Simulation summary

HF2⁻ attack on a GeH2(OH)-SiH3 cluster representing SiGe with Ge–Si bond rupture in aqueous medium, direct reaction in 1 M etchant without forming an adduct, 3 extra explicit solvent waters | ωB97M-V/SMD//B3LYP-D4 (remark: this method missed its lab check; ωB97M-V's barriers for Ge and SiGe are far above those from measured etch rates) | Gibbs energy of activation at 25 °C taken as the largest increase from the reactants or any preceding minimum: 144.8 kJ mol⁻¹ | log10 of the Eyring rate constant per bond (s⁻¹) at 25 °C and 1 M etchant: -12.6 | log10 of the bimolecular Eyring rate constant per bond (L mol⁻¹ s⁻¹, 25 °C, dilute limit): -12.6
XeF2 adsorption complex on clean W(110), coverage 0.88 per nm², reacted: split into Xe (on W) and 2 × F (on W), 2 Xe-F bonds opened | vdW-DF2 (remark: the same calculation in r2SCAN+rVV10 missed its lab check) | ΔE_ads, reactive, from the gas phase (exothermic < 0): -6.58 eV